Simulation summary

| crystal | system | functional | remark | result |
|---|---|---|---|---|
| As in place of Si at the interface of PdSi(001) on Si(111) | 1.3×10¹⁴ per cm² | HSE06 | an idealized interface; the same calculation in r2SCAN failed its lab check | electron barrier 0.76 eV; hole barrier 0.39 eV |
| SnS$_{2}$(0001) (P$\bar{3}$m1) covered by PtSe$_{2}$(0001) (P$\bar{3}$m1) | - | r2SCAN+rVV10 with HSE06 band edges | this method failed a lab check: a barrier's change between two metals on one substrate | electron barrier 0.25 eV; hole barrier 2.03 eV |
| Hf3Si2 on Si(001), with segregated Bi | - | r2SCAN with HSE06 band edges | this method failed its lab check | electron barrier 0.26 eV; hole barrier 0.86 eV |
| Zn_Ga substitutional defect at the interface between Pd(001) and GaAs(001) | 1.56 x 10^14 cm^-2 | HSE06 | an idealized interface; the same calculation in r2SCAN failed its lab check on Si and Ge | electron barrier 1.17 eV; hole barrier 0.18 eV |
| La$_{2}$SiO$_{5}$(100) (P2$_{1}$/c) covered by HfB$_{12}$(100) (Fm$\bar{3}$m) | - | r2SCAN+rVV10 with HSE06 band edges | this method failed a lab check: a barrier's change between two metals on one substrate | electron barrier 2.44 eV; hole barrier 3.80 eV |
| single-layer α-In$_{2}$Se$_{3}$ (octahedral In down)/W(110) | - | r2SCAN+rVV10 with HSE06 band edges | the sheet didn't stay whole; this method failed a lab check: a barrier's change between two contacts, against spectra | electron barrier 0.054 eV; hole barrier 1.484 eV |
| BaTiO$_{3}$(100) (Amm2) covered by Ba$_{2}$Nb$_{5}$O$_{9}$(001) (P4/mmm) | - | r2SCAN+rVV10 with HSE06 band edges | this method failed a lab check: a barrier's change between two metals on one substrate | electron barrier 0.28 eV; hole barrier 3.23 eV |
| single-layer HfSe$_{2}$/Cd(0001) | - | r2SCAN+rVV10 with HSE06 band edges | this method failed a lab check: a barrier's change between two contacts, against spectra | electron barrier 0.199 eV; hole barrier 0.938 eV |
| P4/mmm TiAlN2(001) [rock salt (100)] on R-3m Ca2PI(10-14) | - | r2SCAN+rVV10 with HSE06 band edges | this method failed a lab check: a barrier's change between two metals on one substrate | electron barrier 0.33 eV; hole barrier 1.99 eV |
| YGa$_{2}$/SiGe(001) contact | - | r2SCAN with HSE06 band edges | this method failed its lab check | electron barrier 0.42 eV; hole barrier 0.62 eV |
| Mg2Y on ZnTe(001) | - | r2SCAN with HSE06 band edges | this method failed its lab check | electron barrier 0.90 eV; hole barrier 1.06 eV |
| Rh(111) on an antifluorite-type Li$_{2}$O(110) substrate | - | r2SCAN+rVV10 with HSE06 band edges | - | electron barrier 3.81 eV |
| PtPb$_{4}$/SiGe(110) contact | - | r2SCAN with HSE06 band edges | this method failed its lab check | electron barrier 0.78 eV; hole barrier 0.25 eV |
| ZrO$_{2}$(001) (P4$_{2}$/nmc) covered by TmMg(100) (Pm$\bar{3}$m) | - | r2SCAN+rVV10 with HSE06 band edges | this method failed a lab check: a barrier's change between two metals on one substrate; 4f levels left out | electron barrier 0.74 eV; hole barrier 4.95 eV |
| RhPb$_{2}$/AlSb(110) contact | - | r2SCAN with HSE06 band edges | this method failed its lab check | electron barrier 0.91 eV; hole barrier 0.66 eV |
| YNiBi(110) (F$\bar{4}$3m) covered by CuAu$_{3}$(110) (Pm$\bar{3}$m) | - | r2SCAN+rVV10 with HSE06 band edges | this method failed a lab check: a barrier's change between two metals on one substrate | electron barrier 0.21 eV; hole barrier 0.01 eV |
| Ca$_{2}$Nb$_{2}$O$_{7}$(110) (Fd$\bar{3}$m) covered by NiSi$_{2}$(110) (Fm$\bar{3}$m) | - | r2SCAN+rVV10 with HSE06 band edges | this method failed a lab check: a barrier's change between two metals on one substrate | electron barrier 0.74 eV; hole barrier 2.18 eV |
| Mg$_{2}$NF(001) (I4$_{1}$/amd) covered by Sc$_{3}$InN(100) (Pm$\bar{3}$m) | - | r2SCAN+rVV10 with HSE06 band edges | this method failed a lab check: a barrier's change between two metals on one substrate | electron barrier 0.77 eV; hole barrier 2.90 eV |
| AgAlO$_{2}$(10$\bar{1}$0) (P6$_{3}$/mmc) covered by Ti$_{2}$O(10$\bar{1}$0) (P$\bar{3}$m1) | - | r2SCAN+rVV10 with HSE06 band edges | this method failed a lab check: a barrier's change between two metals on one substrate | electron barrier 0.24 eV; hole barrier 2.64 eV |
| TiCu on diamond(111) | - | r2SCAN with HSE06 band edges | this method failed its lab check | electron barrier 3.89 eV; hole barrier 1.41 eV |
| LaIr$_{5}$/Ge(111) contact | - | r2SCAN with HSE06 band edges | this method failed its lab check | electron barrier 0.64 eV; hole barrier 0.01 eV |
| ScNi/AlN(000$\bar{1}$) contact | - | r2SCAN with HSE06 band edges | this method failed its lab check | electron barrier 1.51 eV; hole barrier 4.09 eV |
| Zn$_{2}$SnO$_{4}$(010) (Imma) [spinel (110)] covered by TmAu(110) (Pm$\bar{3}$m) | - | r2SCAN+rVV10 with HSE06 band edges | this method failed a lab check: a barrier's change between two metals on one substrate; 4f levels left out | electron barrier -0.17 eV; hole barrier 2.98 eV |
| CoAl(110) on a TiO$_{2}$(101) (rutile type) substrate | - | r2SCAN+rVV10 with HSE06 band edges | - | electron barrier 0.52 eV |
| Mg$_{3}$Sb$_{2}$(10$\bar{1}$1) (P$\bar{3}$m1) covered by Fe$_{3}$C(110) (Pnma) | - | r2SCAN+rVV10 with HSE06 band edges | this method failed a lab check: a barrier's change between two metals on one substrate | electron barrier 0.44 eV; hole barrier 0.08 eV |
| Ni$_{2}$Si/Ge(110) contact | - | r2SCAN with HSE06 band edges | - | electron barrier 0.55 eV; hole barrier 0.10 eV |
| P63/mmc C(0001) on Fm-3m RbBr(100) | - | r2SCAN+rVV10 with HSE06 band edges | this method failed a lab check: a barrier's change between two metals on one substrate | electron barrier 3.30 eV; hole barrier 2.06 eV |
| Fd-3m LiGa(111) on R-3m RbLuO2(10-14) | - | r2SCAN+rVV10 with HSE06 band edges | this method failed a lab check: a barrier's change between two metals on one substrate | electron barrier 1.79 eV; hole barrier 3.38 eV |
| Be$_{2}$Nd$_{2}$O$_{5}$ on a GaN substrate | - | r2SCAN with hybrid band edges | a learned potential made the glass; this method failed a lab check: barrier for electrons; 4f levels left out | electron barrier 1.616 eV |
| ZrNi$_{2}$Ga/Si(111) contact | - | r2SCAN with HSE06 band edges | this method failed its lab check | electron barrier 0.49 eV; hole barrier 0.63 eV |
| monolayer GaSe on Os(10-10) | - | r2SCAN+rVV10 with HSE06 band edges | this method failed a lab check: a barrier's change between two contacts, against spectra | electron barrier 0.962 eV; hole barrier 2.026 eV |
| Pd$_{5}$In$_{3}$/Ge(111) contact | - | r2SCAN with HSE06 band edges | this method failed its lab check | electron barrier 0.59 eV; hole barrier 0.07 eV |